When a near-interface oxygen vacancy in the a-Al2O3/ZnO(11-20) stack (2.1 Å from interface 1 on the amorphous Al2O3 side, site bound to 3 Al, Fermi energy at the ZnO valence band edge, chemical potential from molecular O2) is calculated with HSE (remark: one site in one model; a charge may be bound only by the small cell; not checked against measurements), the formation energy of the defect with charge q = +1 is 3.00 eV.
When V_N near the SiO2/Al0.25Ga0.75N interface on the polar faces of Al0.25Ga0.75N (0.7 Å into the Al0.25Ga0.75N from interface 2, the N face, (000-1), of Al0.25Ga0.75N against SiO2, at a site bonded to 1 Al + 2 Ga + 1 Si, Fermi level at the VBM of Al0.25Ga0.75N, against N2 molecules) is calculated with HSE (remark: one site in one model; the defect moves or rebonds away from this site; includes a wider rearrangement of the stack; its rebonding leaves an atom further out short of a bond; not checked against measurements), the formation energy of the defect with charge q = +2 is -0.85 eV.
When a-InGaZnO (In:Ga:Zn = 1:3:6) with one O atom replaced by F (O site originally coordinated by Ga (1.93 Å) and three Zn (1.96, 1.99, 2.05 Å), EF at the CBM, referenced to ½F2 and ½O2) is calculated with HSE (remark: a learned potential made the glass; not checked against measurements; one site in one model; includes a lasting rearrangement of the glass), the formation energy at charge +1 is -0.96 eV.
We ran r²SCAN on interstitial O near the interface of monoclinic ZrO2(001) on amorphous SiO2 (3.6 Å into the monoclinic ZrO2 from interface 1, bonded to 1 O + 3 Zr at charge +2, bonded to 3 Zr at charge -2, Fermi level at the VBM of monoclinic ZrO2, against O2 molecules) (remark: one site in one model; its depth differs with its charge; not checked against measurements) and found that its formation energy of the defect with charge q = +2 is -0.11 eV, its formation energy of the defect with charge q = +1 is 0.86 eV and its formation energy of the defect with charge q = -1 is 3.11 eV.
When SiH3SiH2SiH2 adsorbed on Si-terminated PtSi(011) (axes b < a < c) precovered with 3.8 CH2CHCH2 per nm² (slab area 1.58 × 10⁻¹⁴ cm² per cell) is calculated with RPBE//rev-vdW-DF2 (remark: the same calculation in rev-vdW-DF2 missed its lab check on clean surfaces), the energy of formation from SiH4(g) and H2(g) is 0.51 eV and the adsorption energy penalty vs. the clean surface (positive = weaker binding) is 0.77 eV.
When TiCp2(NH) adsorbed on N/Ti-terminated TiN(100) is calculated with RPBE//rev-vdW-DF2 (remark: the same calculation in rev-vdW-DF2 missed its lab check), the formation energy ΔEf with respect to solid titanium and gaseous CH4, NH3 and H2 is 11.83 eV.
When F on O's site in amorphous Ga-Zn oxide (Ga:Zn = 5:1) (at an O site originally bonded to Ga at 1.81 Å, Ga at 1.92 Å, Zn at 2.02 Å, Fermi level at the conduction band minimum, against ½F2 and ½O2) is calculated with HISS (remark: a learned potential made the glass; not checked against measurements; one site in one model), the formation energy at charge +1 is -0.11 eV.
We ran optB88-vdW//rev-vdW-DF2 on CH3CH2O adsorbed on the Ir(111) surface precovered with 2.9 × 10^14 PF3/cm² (slab area 1.03 × 10⁻¹⁴ cm² per cell) (remark: the same calculation in rev-vdW-DF2 missed its lab check on clean surfaces) and found that its formation energy relative to CH4(g), H2O(g) and H2(g) is 1.35 eV and its adsorption energy penalty vs. the clean surface (positive = weaker binding) is -0.05 eV.
We ran r²SCAN on HfO2/GaN(0001) interface with a nearby oxygen vacancy (interface 2 between GaN (N face, (000-1)) and amorphous HfO2, 3.9 Å into the HfO2, 4 Hf nearest neighbours, EF at VBM (GaN), with respect to O2 molecules) (remark: one site in one model; not checked against measurements) and found that its formation energy of the defect with charge q = +1 is 4.29 eV and its formation energy of the defect with charge q = 0 is 6.45 eV.
When SiH3 at Ni-terminated Ni2Si(100) (δ phase, b < a < c axis convention) precovered by 5.7 CO per nm² (slab area 1.05 × 10⁻¹⁴ cm² per cell) is calculated with r2SCAN+rVV10//rev-vdW-DF2 (remark: the same calculation in rev-vdW-DF2 missed its lab check on clean surfaces; the layer rearranges into a higher form than its reference, and a lower one may exist), the energy of formation from SiH4(g) and H2(g) is -1.32 eV and the adsorption energy penalty vs. the clean surface (positive = weaker binding) is 0.88 eV.
We ran RPBE//rev-vdW-DF2 on HfCp2Cl adsorbed on Si-terminated HfSi(210) (axes b < c < a) (remark: the same calculation in rev-vdW-DF2 missed its lab check) and found that its formation energy ΔEf with respect to solid hafnium and gaseous CH4, HCl and H2 is 10.10 eV.
We ran r²SCAN on the H interstitial near the SiO2/Si(001) interface (model 2) (depth 1.3 Å into Si measured from interface 1, 2 Si neighbours bonded at charge +1, 1 Si at charge -1, Fermi energy at the Si VBM, H2-molecule reference) (remark: one site in one model; not checked against measurements) and found that its formation energy of the defect with charge q = +1 is 0.46 eV, its formation energy of the defect with charge q = 0 is 0.75 eV and its formation energy of the defect with charge q = -1 is 1.38 eV.
When interstitial In near the interface of amorphous SiO2 on amorphous InGaZnO4 (model 2) (3.7 Å into the amorphous SiO2 from interface 2, bonded to 4 O at charge +3, bonded to 1 O at charge +1, Fermi level at the VBM of amorphous InGaZnO4, against tetragonal In) is calculated with HSE (remark: one site in one model; a hybrid's energy for a metal is a doubtful reference; not checked against measurements), the formation energy of the defect with charge q = +1 is -3.02 eV.
We ran HSE on a-InGaZnO (In:Ga:Zn = 1:3:2) with one O atom replaced by F (at an O site with original Ga–O bond lengths of 1.87, 1.87 and 1.88 Å, EF at the CBM, referenced to ½F2 and ½O2) (remark: a learned potential made the glass; not checked against measurements; one site in one model) and found that its formation energy at charge +1 is 0.21 eV.
When interstitial O near the interface of Al2O3 on cation-terminated In0.5Ga0.5As(001) (5.8 Å into the amorphous Al2O3 from interface 1, the upper cation-terminated (001) face of In0.5Ga0.5As against Al2O3, bonded to 2 Al + 1 O at charge 0, bonded to 3 Al at charge -2, Fermi level at the VBM of In0.5Ga0.5As, against O2 molecules) is calculated with r²SCAN (remark: one site in one model; not checked against measurements), the formation energy of the defect with charge q = 0 is 1.11 eV.
We ran optB88-vdW//rev-vdW-DF2 on an adsorbed H atom on the Si-terminated NbSi2(10-12) surface precovered with 13.7 O atoms/nm² (slab area 1.53 × 10⁻¹⁴ cm² per cell) (remark: the same calculation in rev-vdW-DF2 missed its lab check on clean surfaces; the surface itself rearranges; the layer rearranges into a lower form than its reference; may include a further rebuilding of the surface) and found that its energy of formation from H2(g) is -0.29 eV and its adsorption energy penalty vs. the clean surface (positive = weaker binding) is 0.13 eV.
When atomic H on Al3Ta(110), Al termination, precovered by 17.2 Al per nm² (slab area 1.4 × 10⁻¹⁴ cm² per cell) is calculated with r2SCAN+rVV10//rev-vdW-DF2 (remark: the same calculation in rev-vdW-DF2 missed its lab check on clean surfaces), the energy of formation from H2(g) is -0.08 eV and the adsorption energy penalty vs. the clean surface (positive = weaker binding) is -0.13 eV.
We ran HSE06 (relaxed in HSE06) on an interstitial N2 molecule in amorphous InGaZnO4 (cooled at 270 K/ps) (at a site beside a void where it rests at charge 0 as an N2 molecule, with N bonded to no metal, and N bonded to In at 2.52 Å, Fermi level at the conduction band minimum, against N2 gas) (remark: a learned potential made the glass; not checked against measurements; without dispersion; one site in one model) and found that its formation energy at charge 0 is 1.12 eV.
When substitutional Sn on an Ga site near the amorphous Al2O3/amorphous InGa3Zn2O8 interface (0.7 Å into the amorphous InGa3Zn2O8 from interface 1, at a site bonded to 4 O, Fermi level at the VBM of amorphous InGa3Zn2O8, against grey Sn and α-Ga) is calculated with r²SCAN (remark: one site in one model; includes a wider rearrangement of the stack; not converged with the cell's size; not checked against measurements), the formation energy of the defect with charge q = -1 is 3.20 eV.
We ran HISS on carbon on the silicon site near the interface of SiO2 with the polar faces of 4H-SiC (model 3) (1.7 Å into the amorphous SiO2 from interface 1, the Si face, (0001), of 4H-SiC against SiO2, at a site bonded to 4 O, Fermi level at the VBM of 4H-SiC, against graphite and Si) (remark: one site in one model; not checked against measurements) and found that its formation energy of the defect with charge q = 0 is 6.39 eV, its formation energy of the defect with charge q = -1 is 11.19 eV and its formation energy of the defect with charge q = -2 is 14.10 eV.
When a Ga vacancy near the SiO2 interface on both polar faces of GaN (GaN/SiO2, Ga-polar (0001) GaN at interface 1, 3.3 Å into GaN, 4×N coordination, EF at VBM of GaN, against α-Ga) is calculated with HSE (remark: one site in one model; not converged with the cell's size; a hybrid's energy for a metal is a doubtful reference; not checked against measurements), the formation energy of the defect with charge q = -2 is 10.18 eV and the formation energy of the defect with charge q = -3 is 12.37 eV.
We ran HSE on an As-vacancy defect close to the Al2O3-on-GaAs(001) interface (GaAs termination: Ga) (1.7 Å into the GaAs from interface 1, the upper cation-terminated (001) face of GaAs against Al2O3, at a site bonded to 4 Ga, Fermi level at the VBM of GaAs, against grey As) (remark: one site in one model; the defect moves or rebonds away from this site; includes a wider rearrangement of the stack; not converged with the cell's size; not checked against measurements) and found that its formation energy of the defect with charge q = +3 is 2.74 eV and its formation energy of the defect with charge q = +2 is 2.31 eV.
We ran rev-vdW-DF2 on CHCHC adsorbed on θ-CuAl2(101) (Al/Cu-terminated) (remark: this method missed its lab check) and found that its energy of formation from CH4(g) and H2(g) is 4.08 eV.
We ran HSE06+D3(BJ) on Mo substituting for Al near the interface of amorphous Al2O3 on single-layer MoS2 (2.0 Å into the amorphous Al2O3 from interface 1, at a site bonded to 4 O, Fermi level at the VBM of monolayer MoS2, against bcc Mo and fcc Al) (remark: one site in one model; includes a wider rearrangement of the stack; the defect moves or rebonds away from this site; not converged with the cell's size; an unsure charge correction; a hybrid's energy for a metal is a doubtful reference; not checked against measurements) and found that its formation energy of the defect with charge q = +3 is 0.26 eV.
We ran optB88-vdW//rev-vdW-DF2 on AlClF/Ni2Al3(10-11) (Al-terminated) (remark: the same calculation in rev-vdW-DF2 missed its lab check) and found that its formation energy ΔEf with respect to solid aluminum and gaseous HCl, HF and H2 is -3.91 eV.
We ran RPBE//rev-vdW-DF2 on SiH2I adsorbed on Si-terminated CoSi2(111) precovered with 2.7 Me-amd per nm² (1.49 nm² cell, Me-amd: N,N'-dimethylacetamidinate) (remark: the same calculation in rev-vdW-DF2 missed its lab check on clean surfaces; an adsorbed state may be short-lived; the layer has a lower arrangement that the search missed) and found that its formation energy relative to SiH4(g), HI(g) and H2(g) is -0.70 eV.
When Al(CH3CH(CH2)CH3)F on the Al/Ru-terminated RuAl(110) surface is calculated with RPBE//rev-vdW-DF2 (remark: the same calculation in rev-vdW-DF2 missed its lab check), the formation energy ΔEf with respect to solid aluminum and gaseous CH4, HF and H2 is 1.08 eV.
We ran optB88-vdW//rev-vdW-DF2 on SiHI2 adsorbed on Si-terminated IrSi(011) (b < a < c) precovered with 19.1 Ir nm⁻² (slab area 1.57 × 10⁻¹⁴ cm² per cell) (remark: the same calculation in rev-vdW-DF2 missed its lab check on clean surfaces; the surface itself rearranges; an adsorbed state may be short-lived) and found that its formation energy relative to HI(g), SiH4(g) and H2(g) is -4.12 eV.
When Al(N(CH3)2)2 adsorbed on the Al-terminated NiAl(100) surface is calculated with RPBE//rev-vdW-DF2 (remark: the same calculation in rev-vdW-DF2 missed its lab check), the formation energy ΔEf with respect to solid aluminum and gaseous CH4, NH3 and H2 is 3.01 eV.
When SiH2CH3 adsorbed on Si-terminated TaSi2(10-12) precovered with 7.9 Br per nm² (1.53 nm² cell) is calculated with RPBE//rev-vdW-DF2 (remark: the same calculation in rev-vdW-DF2 missed its lab check on clean surfaces; the surface itself rearranges; the layer rearranges into a higher form than its reference, and a lower one may exist; the layer has a lower arrangement that the search missed; may include a further rebuilding of the surface), the formation energy relative to CH4(g), SiH4(g) and H2(g) is 1.57 eV and the adsorption energy penalty vs. the clean surface (positive = weaker binding) is 1.61 eV.
We ran rev-vdW-DF2 on O atom adsorbed on Ru(0001) at a C2H5 precoverage of 4.9 nm⁻² (slab area 1.02 × 10⁻¹⁴ cm² per cell) (remark: this method missed its lab check on clean surfaces; the layer has a lower arrangement that the search missed; the search may have missed a lower arrangement of the layer) and found that its energy of formation from H2O(g) and H2(g) is -0.70 eV and its adsorption energy penalty vs. the clean surface (positive = weaker binding) is -0.07 eV.
When the C interstitial near the Al2O3/4H-SiC(0001) interface (1.1 Å into the amorphous Al2O3 from interface 1, the Si face, (0001), of 4H-SiC against Al2O3, bonded to 1 Al + 2 O at charge +2, bonded to 3 Al + 1 O at charge -2, Fermi level at the VBM of 4H-SiC, against graphite) is calculated with HISS (remark: one site in one model; not checked against measurements), the formation energy of the defect with charge q = +2 is 0.77 eV.